DFT results

With DFT-LDA, we obtain for ordered BaScAgS2Te0.5Se0.5 in Amm2 (remark: doubtful: it includes the strain energy of another functional's geometry) a mixing energy relative to BaScAgS2Se and BaScAgS2Te in the Cmcm structure of 7.133 meV per atom.